Rb2SSb2Se3 in P1 by DFT (r2SCAN) -> ε∞ (isotropic average) 5.147, isotropically averaged refractive index n(λ → ∞) 2.269